Calculated properties

Within binary-encounter-Bethe (BEB) theory on G0W0 levels//ωB97X-D3(BJ), gaseous BMe2(Me-amd) (name: (N,N'-dimethylacetamidinato)dimethylborane) (remark: not checked against measurements) is found to have an electron energy at the peak of the ionization cross section of 73 eV.
Within PBEsol on rescaled r2SCAN geometries, a free-standing 0.74 nm diameter [2-1-10] nanowire of Cu2Al3 in P-3m1 (12 atoms per repeat, as Al7Cu5, 300 K, current along the wire) (remark: not checked against measurements; partly reconstructed from the ideal cut) is found to have a ballistic conductance of 5.32 G₀, a ballistic conductance per cross-sectional area of 0.971 ×10¹⁵ S/m², a ratio to the bulk's ballistic conductance per area of 1.67 and a ratio to the bulk's conductivity (at the same constant relaxation time) of 1.79.
Within r2SCAN, Sn replacing W at the (211) twin in C11b-structured WSi2 (one solute atom per 0.85 nm²) (remark: not checked against measurements) is found to have a segregation energy from a substitutional site in bulk WSi2 (negative if bound) (most stable site) of -2.44 eV.
the reaction H2O2 + Ga(NH2)2(NH3)(NHGa(NH2)2(NH3)) → Ga(NH2)2(NH3)(OOH) + Ga(NH2)3(NH3) in aqueous solution (undissociated molecules at 1 mol/L in pure water, no explicit solvent) was studied in ωB97M-V/C-PCM//B3LYP-D4 (remark: checked against only a few measurements), where its Gibbs energy of reaction at 25 °C equals -12.6 kJ/mol.
Within RPBE, TaAl3 in I4/mmm (D022 structure, under a constant hydrostatic pressure of 8 GPa, in tension along [100], other stresses relaxed, stress and strain counted from the hydrostatic state) is found to have a true tensile stress (at 13.3% tensile strain) of 22.6 GPa.
An ordered monolayer of the thiol C7H8S (R-SH → RS* + ½ H2, R = benzyl) on adsorbate-free Ta(110) surface (4.35 molecules per nm², 2 per cell) was studied in rev-vdW-DF2 (remark: this kind of calculation missed its lab check; such changes were mostly too negative; a packing with broken molecules is lower, so the layer may not last), where its change in work function on coating equals -1.89 eV.
Within LDA, Zn-substituted perovskite SrHfO3 (1 Zn on Sr sites per 8 formula units) (stress-free, space group Pm, pseudocubic axes a ≤ b ≤ c, single domain at 0 K and fixed strain) (remark: not checked against measurements) is found to have a permittivity between fields of ±1 MV/cm (along b) of 25.3, a polarization induced by 1 MV/cm (along b) of 2.15 μC/cm² and an energy density stored at 1 MV/cm (along b) of 1.07 J/cm³.
gaseous SnMe3Et (name: ethyltrimethyltin) was studied in binary-encounter-Bethe (BEB) theory on Hartree-Fock orbitals with an ωB97M-V threshold (remark: this method missed its lab check), where its peak total electron-impact ionization cross section equals 18.6 Å².
Within rev-vdW-DF2//r2SCAN+rVV10, a neutral O atom on As's site in clean AlAs (110) (1.36 nm² cell) (remark: r2SCAN+rVV10 missed its lab check; includes a rearrangement of the surface; the dopant has lost some of that site's bonds) is found to have a segregation energy from the sixth atomic layer to the top atomic layer (negative if favourable) of -1.07 eV, a segregation energy from the sixth atomic layer to the second atomic layer (negative if favourable) of -0.60 eV, a segregation energy from the sixth atomic layer to the third atomic layer (negative if favourable) of 0.02 eV and a segregation energy from the sixth atomic layer to the fourth atomic layer (negative if favourable) of -0.10 eV.
One impact of a neutral 35 eV Ar atom on rearranged a-Si3N4 slab with NH2 and NH species (incident along the normal, on a line that passes 1.12 Å from N 4.2 Å below the top and 0.41 Å from Si 5.2 Å below the top, slab at 0 K, depths below the host's highest atom, negative above it) was studied in r2SCAN molecular dynamics (remark: one trajectory, not a mean; a learned potential made the glass), where its gain in potential energy (at 256.9 fs) equals 7.97 eV and its gain in potential energy (at 297.4 fs) equals 7.58 eV.
Within r2SCAN, MgAl2O4 in Fd-3m (spinel structure, in tension along [100], other stresses relaxed) is found to have a distance between the Al-O neighbours that the load stretches most (at 12.5% tensile strain) of 2.092 Å and a distance between the Al-O neighbours that the load stretches most (at 15% tensile strain) of 2.143 Å.
Within rev-vdW-DF2, SiH2I2* dissociation into SiHI2* and H* on the Si-terminated (112) surface of tetragonal MoSi2 with 6.5 preadsorbed Br atoms per nm² (1.24 nm² cell) (remark: this method missed its lab check on clean surfaces' barriers; the surface itself rearranges; the layer rearranges into a higher form than its reference, and a lower one may exist; the layer has a lower arrangement that the search missed) is found to have a reverse activation barrier from the separately adsorbed products of 1.49 eV.